Formula  Case  Theory  Remark  Result
Ge–Si bond cleavage in Ge(GeH$_3$)$_2$(OH)-SiH$_3$ (a cluster model of SiGe) by HF$_2$⁻ in aqueous solution  3 additional explicit water molecules, 1 M etchant, direct pathway without adduct formation  ωB97M-V/C-PCM//B3LYP-D4  this method missed its lab check; the change with temperature is unreliable; ωB97M-V's barriers for Ge and SiGe are far above those from measured etch rates  log10 of the Eyring rate per bond in s⁻¹ (80 °C, 1 mol/L of etchant) -10.4
wet-etch reaction in which aqueous F⁻ breaks the Si-Si bond of silicon modeled as a Si(SiH$_3$)(OH)$_2$-SiH$_3$ cluster  microsolvated by 3 extra waters, 1 mol/L etchant, associative route  r2SCAN-D4/SMD//B3LYP-D4  this method missed its lab check; the change with temperature is unreliable  log10 of the Eyring rate per bond in s⁻¹ (80 °C, 1 mol/L of etchant) 4.9
Ge–Si oxidation by H$_2$O$_2$(aq) in SiGe modeled as the Ge(SiH$_3$)$_2$(OH)-SiH$_3$ cluster  stepwise oxidative pathway, 1 M etchant, 3 added explicit waters  r2SCAN-D4/SMD//B3LYP-D4  this method missed its lab check; the change with temperature is unreliable; ωB97M-V's barriers for Ge and SiGe are far above those from measured etch rates  log10 of the Eyring rate per bond in s⁻¹ (80 °C, 1 mol/L of etchant) 1.4
In–N oxidation by Br$_2$(aq) in InN modeled as the In(OH)$_2$(H$_2$O)-NH$_2$ cluster  stepwise oxidative pathway, 1 M etchant, 3 added explicit waters  r2SCAN-D4/SMD//B3LYP-D4  this method missed its lab check; the change with temperature is unreliable; rough, as its top isn't a saddle; the metal has fewer neighbors than in many solids, so may react far more easily than its film; the metal may hold too few waters; ωB97M-V's barriers on metals are below measured ones  log10 of the Eyring rate per bond in s⁻¹ (80 °C, 1 mol/L of etchant) 1.7
the aqueous cleavage of the Mo-O bond of MoO2(OH)-OMoO2OH (a cluster model of MoO3) by HF2⁻ with NH4⁺  3 further explicit waters, etchant at 1 mol/L, its parts already together, a path on which the metal first binds the new group  PBE0-D3(BJ)/SMD//B3LYP-D4  this method missed its lab check; the change with temperature is unreliable; the metal has fewer neighbors than in many solids, so may react far more easily than its film; the metal may hold too few waters; ωB97M-V's barriers on metals are below measured ones; forms with a further bridge, which can be much lower, were left out  log10 of the Eyring rate per bond in s⁻¹ (80 °C, 1 mol/L of preassociated etchant) 9.3
H$_3$O⁺-mediated hydrolytic rupture of the Ge–N bond of the oxidized germanium nitride surface model Ge(OH)$_3$-NHGe(OH)$_3$ in aqueous acid  microsolvated by 3 extra waters, 1 mol/L etchant, associative route  r2SCAN-D4/SMD//B3LYP-D4  this method missed its lab check; the change with temperature is unreliable; a lower path may exist  log10 of the Eyring rate per bond in s⁻¹ (80 °C, 1 mol/L of etchant) 6.9; log10 of the Eyring rate per bond in s⁻¹ (160 °C, 1 mol/L of etchant) 5.7
aqueous cleavage of the Si-H bond of Si(SiH3)3-H (a cluster model of silicon) by HO2⁻ (keeping its O-O bond)  microsolvated by 3 extra waters, 1 mol/L etchant, associative route  LC-ωPBE-D3(BJ)/SMD//B3LYP-D4  this method missed its lab check; the change with temperature is unreliable  log10 of the Eyring rate per bond in s⁻¹ (80 °C, 1 mol/L of etchant) -1.7
hydrolysis of the Si-Si bond in Si(SiH$_3$)(OH)F-SiH$_3$ (a cluster model of silicon) in aqueous solution  neat H₂O, associative path, 3 added explicit H₂O  ωB97M-V/C-PCM//B3LYP-D4  this method missed its lab check; the change with temperature is unreliable  log10 of the Eyring rate per bond in s⁻¹ (80 °C, in pure water) -1.9; log10 of the Eyring rate per bond in s⁻¹ (160 °C, in pure water) -0.7
acid hydrolysis of the Si-O bond in the silicon oxynitride cluster model SiF$_3$-OSi(NH$_2$)$_3$ by aqueous H$_3$O⁺  microsolvated by 3 extra waters, 1 mol/L etchant, associative route  PBE0-D3(BJ)/SMD//B3LYP-D4  this method missed its lab check; the change with temperature is unreliable  log10 of the Eyring rate per bond in s⁻¹ (80 °C, 1 mol/L of etchant) 7.8; log10 of the Eyring rate per bond in s⁻¹ (160 °C, 1 mol/L of etchant) 8.9
the aqueous cleavage of the Si-Ge bond of SiF3-GeH3 (a cluster model of SiGe) by F⁻  3 further explicit waters, etchant at 1 mol/L, associative path  PBE0-D3(BJ)/SMD//B3LYP-D4  this method missed its lab check; the change with temperature is unreliable; ωB97M-V's barriers for Ge and SiGe are far above those from measured etch rates  log10 of the Eyring rate per bond in s⁻¹ (80 °C, 1 mol/L of etchant) 4.3
Si–N bond cleavage in the silicon oxynitride cluster model Si(OSiH$_3$)$_2$(NH$_2$)-NHSiH$_3$ by F⁻ in aqueous solution  microsolvated by 3 extra waters, 1 mol/L etchant, associative route  LC-ωPBE-D3(BJ)/SMD//B3LYP-D4  this method missed its lab check; the change with temperature is unreliable; ωB97M-V's Si-N barriers are far below those from measured etch rates  log10 of the Eyring rate per bond in s⁻¹ (80 °C, 1 mol/L of etchant) -2.3
F⁻-induced Si–N bond scission in Si(NH$_2$)$_3$-NHSiF$_3$ (a cluster representing silicon nitride) in water  microsolvated by 3 extra waters, 1 mol/L etchant, associative route  ωB97M-V/C-PCM//B3LYP-D4  this method missed its lab check; the change with temperature is unreliable; ωB97M-V's Si-N barriers are far below those from measured etch rates  log10 of the Eyring rate per bond in s⁻¹ (80 °C, 1 mol/L of etchant) -0.5